Calculated properties

rev-vdW-DF2 predicts that the (001) facet of tetragonal WSi<sub>2</sub> (I4/mmm, No. 139) (film 15.6 angstroms in thickness) has a γ<sub>surf</sub> of 2.70 J/m².
LDA gives the (10-10) facet of trigonal ordered Hf<sub>0.5</sub>Ti<sub>0.5</sub>N (P-3m1, No. 164) (film 10.5 angstroms in thickness) (remark: doubtful: it includes the strain energy of another functional's geometry) a γ<sub>surf</sub> of 2.09 J/m².
SevenNet-0 (machine-learned potential) predicts that the (010) facet of monoclinic ordered Hf<sub>0.5</sub>Zr<sub>0.5</sub>O<sub>2</sub> (Pc, No. 7) (film 10.1 angstroms in thickness) has a γ<sub>surf</sub> of 1.47 J/m².
PET-OMat-S (machine-learned potential) gives the (100) facet of orthorhombic CoNiCu (Imm2, No. 44) (film 4.9 angstroms in thickness) a γ<sub>surf</sub> of 2.18 J/m².
LDA predicts that the (010) surface of Ga (Cmce) (15.3 Å film) (remark: doubtful: it includes the strain energy of another functional's geometry) has a γ<sub>surf</sub> of 1.20 J/m². Experiment gives Ga (Cmce) a mean surface energy of 0.767 J/m² (283 to 293 K).
PET-OMAD-S (machine-learned potential) predicts that the (110) facet of tetragonal Ti<sub>2</sub>AuCu (P4mm, No. 99) (film 9.0 angstroms in thickness) has a γ<sub>surf</sub> of 1.77 J/m².
non-SCC DFTB (tight binding) gives the (11-20) facet of trigonal CSi<sub>2</sub> (P3m1, No. 156) (film 6.4 angstroms in thickness) a γ<sub>surf</sub> of 1.61 J/m².
GGA-PBE gives the (001) facet of TiN (film 8.5 angstroms in thickness) a γ<sub>surf</sub> of 1.32 J/m².